Q: What does PBEsol give for NbRuCoAl [P4mm] (-1.6% biaxial strain in the (001) plane)?
A: The near-Fermi-level density of states (DOS, window half-width ≈ 0.2 eV) is 0.810 states/eV per atom, the Fermi-surface average of v_F is 2.738 10⁵ m/s, the strain energy is 7.855 meV atom⁻¹ and the average in-plane stress (σ_xx + σ_yy)/2 (tensile > 0) is -4.941 GPa.

Q: What does HSE06 give for HfSSe [#156]?
A: The calculated direct band gap is 2.392 eV.